First-principles data

According to the study of a defect (r2SCAN, against HSE06's band edges, with one trapped carrier's self-interaction removed), the point defect Na_i in orthorhombic CdCu2SiS4 (Pmn21, #31) has a defect's formation energy in mid-gap, under the growth that favours it of 1.75 eV and an interstitial's formation energy in mid-gap, from its element of -0.08 eV.
According to the study of a defect (r2SCAN, against HSE06's band edges), the point defect Ti_Zn in cubic BeZn3Se4 (P-43m, #215) has a defect's formation energy in mid-gap, under the growth that favours it of 1.14 eV.
According to the study of a defect (r2SCAN+rVV10, against HSE06's band edges), the point defect Cu_i in orthorhombic InSiAs (Imm2, #44) has a defect's formation energy in mid-gap, under the growth that favours it of 1.54 eV and an interstitial's formation energy in mid-gap, from its element of 1.43 eV.
According to the study of a defect (r2SCAN+rVV10, against HSE06's band edges), the point defect Cl_i in tetragonal CdSb2 (I4122, #98) has a defect's formation energy in mid-gap, under the growth that favours it of 0.96 eV and an interstitial's formation energy in mid-gap, from its element of -1.11 eV.
According to the study of a defect (r2SCAN+rVV10, against HSE06's band edges), Hg on In's site in luzonite-type In3GaAs4 (P-43m) has a defect's formation energy in mid-gap, under the growth that favours it of 0.77 eV.
According to the study of a defect (r2SCAN, against HSE06's band edges), Sb on Al's site in Ga3AlN4 (Cm) has a defect's formation energy in mid-gap, under the growth that favours it of 3.29 eV.
According to the study of a defect (r2SCAN, against HSE06's band edges), the point defect v_Bi in rhombohedral bismuth scandate (BiScO3) (R3c, #161) has a defect's formation energy in mid-gap, under the growth that favours it of 0.55 eV.
At the the study of a defect (r2SCAN, against HSE06's band edges) level, the point defect Pd_Cu in triclinic CuAg2PO4 (P1, #1) shows a defect's formation energy in mid-gap, under the growth that favours it of 0.95 eV.
According to the study of a defect (r2SCAN, against HSE06's band edges), the point defect Si_Se in monoclinic MgCu2SiSe3S (Cm, #8) has a defect's formation energy in mid-gap, under the growth that favours it of 2.94 eV.
At the the study of a defect (r2SCAN, against HSE06's band edges) level, interstitial Cl in BeGeN2 (Pna21) shows a defect's formation energy in mid-gap, under the growth that favours it of 9.86 eV and an interstitial's formation energy in mid-gap, from its element of 8.14 eV.
According to the study of a defect (r2SCAN, against HSE06's band edges), the point defect Se_i in β-silicon triboride has a defect's formation energy in mid-gap, under the growth that favours it of 3.58 eV and an interstitial's formation energy in mid-gap, from its element of 2.86 eV.
According to the study of a defect (r2SCAN, against HSE06's band edges), the point defect Bi_Ti in brookite titanium dioxide (Pbca, #61) has a defect's formation energy in mid-gap, under the growth that favours it of 1.89 eV and a defect's formation energy in mid-gap on its cheapest site, under the growth that favours it of 1.89 eV.